DFT results

1. Li5O2F3 (R3m, rhombohedral): DFT-r2SCAN energy of formation -2.48 eV per atom
2. Ag4Mg2BaGe2 (P4/mmm, tetragonal): DFT-PBEsol energy of formation -0.32 eV per atom
3. AlGaSiO4 (P63, hexagonal): r2SCAN+rVV10 energy of formation -2.58 eV per atom
4. Li2LuGa (Fm-3m): DFT-r2SCAN energy of formation -0.26 eV per atom
5. CuYS2 (P212121, orthorhombic): DFT-r2SCAN energy of formation -1.55 eV per atom
6. lanthanum aluminum oxide (Imma, orthorhombic): DFT-r2SCAN energy of formation -3.62 eV per atom [measured: LaAlO3 (perovskite, R-3c): formation enthalpy -1801.6 kJ/mol, or -3.7345 eV/atom (298 K)]
7. Zn3LiBO5 (P1, triclinic): DFT-r2SCAN energy of formation -1.95 eV per atom
8. TiSrBaO4 (I4mm, tetragonal): DFT-r2SCAN energy of formation -3.29 eV per atom [measured: TiSrBaO4 (phase not stated): formation enthalpy -2276.1 kJ/mol]
9. Ba3Ti3O12B2 (P-62m, hexagonal): DFT-r2SCAN energy of formation -3.21 eV per atom
10. LaPSe (P21/m, monoclinic): DFT-r2SCAN energy of formation -1.78 eV per atom
11. Pb5Ba3S8 (R-3m, rhombohedral): r2SCAN+rVV10 energy of formation -1.32 eV per atom
12. cubic perovskite Pd3YB: DFT-r2SCAN energy of formation -0.63 eV per atom
13. Fe2YB2 (I4/mmm, tetragonal): DFT-PBEsol energy of formation -0.49 eV per atom
14. Sc2GeI2 (R-3m): r2SCAN+rVV10 energy of formation -1.26 eV per atom
15. ZnLi2F4 (R-3, rhombohedral): DFT-r2SCAN energy of formation -2.86 eV per atom
16. FeSr2Si2O7 (P-421m, tetragonal): DFT-r2SCAN energy of formation -2.94 eV per atom
17. PbTl3Li4 (Im-3m, cubic): DFT-r2SCAN energy of formation -0.27 eV per atom
18. Bi2PbPo4 (R-3m, rhombohedral): r2SCAN+rVV10 energy of formation -0.21 eV per atom
19. defect stannite zinc selenogallate: DFT-r2SCAN energy of formation -0.76 eV per atom
20. ZnAg2Pr (Fm-3m, cubic): DFT-r2SCAN energy of formation -0.17 eV per atom
21. LuCsS2 (R-3m, rhombohedral): r2SCAN+rVV10 energy of formation -2.12 eV per atom
22. HfMnAg2S4 (Pm, monoclinic): r2SCAN+rVV10 energy of formation -0.96 eV per atom
23. CdLi4P2 (P3m1, trigonal): r2SCAN+rVV10 energy of formation -0.60 eV per atom
24. NaBaCu2Sb2 (P-3m1): DFT-r2SCAN energy of formation -0.53 eV per atom
25. ZnSrNa2 (P4mm, tetragonal): DFT-r2SCAN energy of formation 0.01 eV per atom
26. YNaI3 (P6322, hexagonal): r2SCAN+rVV10 energy of formation -1.41 eV per atom
27. HgRuNaAs (P4/nmm, tetragonal): DFT-PBEsol energy of formation -0.27 eV per atom
28. Y3Sr2As3 (I4/mmm, tetragonal): DFT-r2SCAN energy of formation -1.31 eV per atom
29. antifluorite dilithium selenide: vdW-DF3-opt2 energy of formation -1.30 eV per atom [measured: formation enthalpy -96 kcal/mol (298 K)]
30. scheelite-type ZnCaF4: vdW-DF3-opt2 energy of formation -3.27 eV per atom
31. BiAlK3As (Pmc21, orthorhombic): DFT-r2SCAN energy of formation -0.48 eV per atom
32. LuCrSeS (Cm): DFT-r2SCAN energy of formation -1.41 eV per atom